| formula | space group | functional | mean distance from the Cs site to its 22 nearest neighbours [Å] |
|---|---|---|---|
| Cs-Y-Al compound CsYAl8 | C2/m, no. 12 | LDA | 3.718 |